Calculated properties

At the HSE06 ΔSCF on r²SCAN+rVV10 geometries level, a C atom (in C10H29N4Ta; bonded to 3 H and N; one of 6 alike) of reacted Ta(NtBu)(NMe2)3 (turned into C10H29N4Ta (with H2 from the slab, on O)) on α-cristobalite SiO2(101) with 4.9 single silanols per nm² (coverage 0.61 per nm²) (remark: its lab check passed, but had no case like this; other products may be lower) shows a C 1s binding energy (referenced to the vacuum level of the adsorbate-free surface, calibrated to one measured line) of 291.63 eV.

According to PBEsol ΔSCF on r²SCAN+rVV10 geometries, a C atom (bonded to 3 H and C) of intact adsorbed MeCHO on Ru(0001), with a quarter layer of O in hcp hollows (2×2) (coverage 0.99 per nm²) (remark: the hole is probably overscreened in this small cell) has a C 1s BE (vs. E_F, one-point calibration to experiment) of 285.50 eV.

According to HSE06 ΔSCF on r²SCAN+rVV10 geometries, a C atom (in C6H16NSi; bonded to H, N and 2 C; one of 2 alike) of reacted SiH3(NiPr2) (split into C6H16NSi (on O) and H (on Hf)) on bare m-HfO2(-111) surface (0.76 nm⁻² coverage) (remark: its lab check passed, but had no case like this; other products may be lower) has a C 1s binding energy (referenced to the vacuum level of the adsorbate-free surface, calibrated to one measured line) of 291.20 eV.

At the HSE06 ΔSCF on r²SCAN+rVV10 geometries level, a C atom (bonded to 2 H, C and Ga; one of 3 alike) of intact adsorbed GaEt3 on amorphous Al2O3 surface with OH at an areal density of 7.2 nm⁻² (0.90 nm⁻² coverage) (remark: its lab check passed, but had no case like this; one small patch, and a learned potential made the glass; the surface is metastable, as it has a lower form) shows a C 1s binding energy (referenced to the vacuum level of the adsorbate-free surface, calibrated to one measured line) of 288.36 eV.

At the RPBE ΔSCF on r²SCAN+rVV10 geometries level, a C atom (bonded to H and 2 C, and to 3 Mo of the surface; one of 2 alike) of intact adsorbed (benzene)(1,3-cyclohexadiene)ruthenium on bare (110)-oriented molybdenum surface (0.89 nm⁻² coverage) (remark: its lab check passed, but had no case like this; partly dissociated, with a bond stretched by over 18%) shows a C 1s BE (vs. E_F, one-point calibration to experiment) of 284.47 eV.